First-principles data

We ran r2SCAN+rVV10 with HSE06 band edges on a Co-for-Al substitution (Co_Al) in AlSb (remark: a charge may not be stable; a further charge may be stable; this method missed its lab check) and found that its lowest charge state that is stable is -2 e.
We ran r2SCAN ΔSCF on r2SCAN+rVV10 geometries on a Xe atom (no bond to the surface) of reacted XeF2 (split into Xe (with no bond to the surface) and 2 × F (on Mo)) on half-monolayer (2×1) phase of O in triply coordinated sites on Mo(110) (surface concentration Γ = 0.89 nm⁻²) (remark: not checked against measurements; other products may be lower) and found that its Xe 3d5/2 CLS relative to Xe coordinated to 2 F in an isolated XeF2 molecule, with the pre-adsorption surface work function added is -4.68 eV, its initial-state Xe 3d5/2 CLS vs Xe bonded to 2 F in XeF2(g), after adding Φ of the adsorbate-free surface is -3.04 eV and its core-hole relaxation component of the xenon 3d5/2 binding energy shift relative to Xe bonded to 2 F in an isolated XeF2 molecule, vacuum-aligned by adding the work function of the adsorbate-free slab is -1.64 eV.
We ran RPBE//rev-vdW-DF2 on RuCl2(CO)2* → RuCl2(CO)* + CO* on Ru(0001) precovered with 9.8 O atoms/nm² (surface cell area 1.02 nm²) (remark: the layer rearranges into a higher form than its reference, and a lower one may exist; the barrier may be too high, as the path starts above the reactants' lowest state) and found that its Ea,rev (from separately adsorbed products) is 0.98 eV.
When Cu/α-Al2O3(0001) (single adatom, clean surface) is calculated with r2SCAN+rVV10, the distance to the closest O atom at the energetically most favorable site is 2.03 Å, the height above the topmost atom of the clean surface at the most stable adsorption site is 1.52 Å, the net Bader charge at the lowest-energy adsorption site is 0.06 e and the unsigned Hirshfeld spin moment of the adatom in its ground-state adsorption site is 0.58 μ_B.